We ran r2SCAN on MgHfO3 in R3c and found that its rigidity modulus is 98.1 GPa, its elastic modulus (E) is 247 GPa, its transverse contraction ratio is 0.26, its crystal density is 7.33 g cm⁻³, its bulk modulus B is 171 GPa and its universal elastic anisotropy index is 0.04.

When Ga1 Ge1 Sc2 in Amm2, orthorhombic is calculated with r2SCAN, the rigidity modulus is 63.9 GPa, the elastic modulus (E) is 156 GPa, the transverse contraction ratio is 0.22, the crystal density is 4.96 g cm⁻³, the bulk modulus B is 91.5 GPa and the universal elastic anisotropy index is 0.42.

We ran r2SCAN+rVV10 on K1 Pr1 Se4 Si1 in P21, monoclinic and found that its rigidity modulus is 14.3 GPa, its elastic modulus (E) is 36.0 GPa, its transverse contraction ratio is 0.26, its crystal density is 4.36 g cm⁻³, its bulk modulus B is 24.0 GPa and its universal elastic anisotropy index is 0.69. As measured, K1 Pr1 Se4 Si1 (phase not stated) has a density of 4.357 g/cm³ (single crystal, monoclinic, calculated from X-ray cell).

When BaWF5 in C2/c is calculated with r2SCAN+U, the rigidity modulus is 13.7 GPa, the elastic modulus (E) is 37.8 GPa, the transverse contraction ratio is 0.38, the crystal density is 5.01 g cm⁻³, the bulk modulus B is 52.7 GPa and the universal elastic anisotropy index is 37.

When Pd1 Ru1 Sc1 Zn1 in Pmmm, orthorhombic is calculated with r2SCAN, the rigidity modulus is 68.5 GPa, the elastic modulus (E) is 179 GPa, the transverse contraction ratio is 0.31, the crystal density is 8.79 g cm⁻³, the bulk modulus B is 158 GPa and the universal elastic anisotropy index is 0.21.

When Pd7 Sc1 in Fm-3m, cubic is calculated with r2SCAN, the rigidity modulus is 54.6 GPa, the elastic modulus (E) is 148 GPa, the transverse contraction ratio is 0.36, the crystal density is 10.7 g cm⁻³, the bulk modulus B is 173 GPa and the universal elastic anisotropy index is 1.6.

When Mo1 O6 Ta1 V2 in R3, rhombohedral is calculated with r2SCAN+U, the rigidity modulus is 79.9 GPa, the elastic modulus (E) is 209 GPa, the transverse contraction ratio is 0.31, the crystal density is 6.98 g cm⁻³, the bulk modulus B is 183 GPa and the universal elastic anisotropy index is 0.85.

We ran r2SCAN+U on MnHP2O7 in P21/c and found that its rigidity modulus is 36.9 GPa, its elastic modulus (E) is 84.5 GPa, its transverse contraction ratio is 0.14, its crystal density is 3.10 g cm⁻³, its bulk modulus B is 34.1 GPa and its universal elastic anisotropy index is 0.95.

We ran r2SCAN on Al8 Rh2 Si1 in C2/m, monoclinic and found that its rigidity modulus is 69.0 GPa, its elastic modulus (E) is 175 GPa, its transverse contraction ratio is 0.27, its crystal density is 4.46 g cm⁻³, its bulk modulus B is 124 GPa and its universal elastic anisotropy index is 0.25.

We ran r2SCAN+rVV10 on tin(II) sulfate in P-1, triclinic and found that its rigidity modulus is 14.4 GPa, its elastic modulus (E) is 37.0 GPa, its transverse contraction ratio is 0.28, its crystal density is 4.24 g cm⁻³, its bulk modulus B is 26.6 GPa and its universal elastic anisotropy index is 4.6. Experiment gives SnSO4 (Pnma) a density of 4.15 g/cm³ (experimental, not X-ray).

We ran r2SCAN on Ti2 V2 Zn1 in I4/mmm, tetragonal and found that its rigidity modulus is 49.5 GPa, its elastic modulus (E) is 129 GPa, its transverse contraction ratio is 0.30, its crystal density is 5.78 g cm⁻³, its bulk modulus B is 110 GPa and its universal elastic anisotropy index is 0.29.

When B2 S4 Sn1 in P21/c, monoclinic is calculated with r2SCAN, the rigidity modulus is 22.8 GPa, the elastic modulus (E) is 57.1 GPa, the transverse contraction ratio is 0.25, the crystal density is 3.39 g cm⁻³, the bulk modulus B is 34.0 GPa and the universal elastic anisotropy index is 2.2.

When Y8AsP4S3 in R-3m is calculated with r2SCAN, the rigidity modulus is 63.2 GPa, the elastic modulus (E) is 154 GPa, the transverse contraction ratio is 0.22, the crystal density is 4.64 g cm⁻³, the bulk modulus B is 91.4 GPa and the universal elastic anisotropy index is 0.50.

We ran r2SCAN on Ni1 P4 W3 in Pm, monoclinic and found that its rigidity modulus is 96.6 GPa, its elastic modulus (E) is 250 GPa, its transverse contraction ratio is 0.30, its crystal density is 10.8 g cm⁻³, its bulk modulus B is 203 GPa and its universal elastic anisotropy index is 0.56.

When Au1 In1 Pd4 in C2/m, monoclinic is calculated with r2SCAN, the rigidity modulus is 44.3 GPa, the elastic modulus (E) is 122 GPa, the transverse contraction ratio is 0.38, the crystal density is 12.7 g cm⁻³, the bulk modulus B is 164 GPa and the universal elastic anisotropy index is 1.3.

When BaC2S2O6F6 in C2/c is calculated with r2SCAN+rVV10, the rigidity modulus is 10.4 GPa, the elastic modulus (E) is 25.7 GPa, the transverse contraction ratio is 0.24, the crystal density is 3.12 g cm⁻³, the bulk modulus B is 15.2 GPa and the universal elastic anisotropy index is 1.2.